Computed values

Bi3SbS6 (space group R-3m) (temperature: 900, bands: hse06, doping: 19) was studied in r2SCAN's bands fitted to HSE06's (without spin-orbit coupling), where its HSE06 band gap of the band structure used (negative for band overlap) equals 0.99 eV.